Simulation summary

Bi₂FeO₆Ru in R3, ε_[0001] = -1.6%, uniaxial
functional: CHGNet 0.3.0 (machine-learned potential)
cell volume per atom: 13.0 A^3/atom

AlGaP₂ in P3m1
functional: DFT (PBE)
stiffness matrix element C33: 170.6 GPa
stiffness matrix element C44: 39.54 GPa
ν (Hill average): 0.244
empirically estimated Vickers hardness: 7.310 GPa
polycrystalline longitudinal elastic wave velocity vl: 6.752 km/s
polycrystalline transverse sound velocity: 3.928 km/s

C₂Si₃ in R3m, under biaxial strain of -3% in the (0001) plane
functional: rev-vdW-DF2
length of lattice vector a: 3.034 Å
lattice constant c: 43.13 Å
theoretical density: 3.138 g/cm^3
average nearest-neighbour interatomic distance: 1.915 Å
shortest C–X distance (X in the first shell): 1.612 Å
d_max from C to its first coordination shell: 1.897 Å

AsGa₂In₂P₃ in Cm
functional: DFT (PBEsol)
theoretical density: 4.793 g/cm^3
average nearest-neighbour interatomic distance: 2.417 Å
length of lattice vector a: 13.39 Å
lattice parameter b: 4.020 Å
lattice constant c: 7.013 Å
lattice parameter β (conventional cell): 99.89 deg

AgLiS in F4̄3m
functional: PBE+D3(BJ)
formation enthalpy: -0.75 eV atom⁻¹

Al₇Nb₃Ru₂ in Fmmm, under biaxial strain of -1% in the (100) plane
functional: SCAN
density of electronic states g(E) within roughly 0.4 eV on either side of the Fermi level: 0.646 states/eV per atom

PbSi2N4 in P21/m
functional: r2SCAN meta-GGA
average nearest-neighbor distance at the 4-coordinate Pb site: 2.113 Å

F₆InY in P4/mmm, under biaxial strain of +1.5% in the (110) plane
functional: r2SCAN meta-GGA
remark: doubtful
hole conductivity effective mass (directional harmonic mean): 3.497 m₀

AlN₇Ti₆ in C2/m
functional: optB88-vdW
calculated energy gap: 0.00 eV

MoNbW in P3m1, under 2 GPa
functional: r2SCAN meta-GGA
relative change in volume ΔV/V0: -0.766 %

In₂KSb₂Y in Pmm2, under 3 GPa
functional: DFT (PBE)
cell volume per atom: 27.8 A^3/atom

AsBrCu₂ in R3m
functional: DFT (PBEsol)
density of electronic states g(E) within roughly 0.2 eV on either side of the Fermi level: 0.344 states/eV per atom
mean Fermi velocity ⟨vF⟩: 5.052 10⁵ m/s